| Compound | Case | Theory | Remark | log10(k_1/s⁻¹), forward step, T = 200 °C | log10(k_1/s⁻¹), forward step, T = 300 °C | log10(k_1/s⁻¹), forward step, T = 400 °C |
|---|---|---|---|---|---|---|
| the reaction MoHCp(CO)3* → MoHCp(CO)2* + CO* on Mo(110) precovered with 9.1 NH per nm² | 1.75 nm² cell | harmonic transition-state theory on r2SCAN+rVV10//rev-vdW-DF2 | the same calculation in rev-vdW-DF2 missed its lab check on clean surfaces' barriers; an adsorbed state may be short-lived; it may split as it lands; the layer has a lower arrangement that the search missed; may be too fast, as any rise to the separated fragments isn't counted | 9.8 | 10.4 | 10.8 |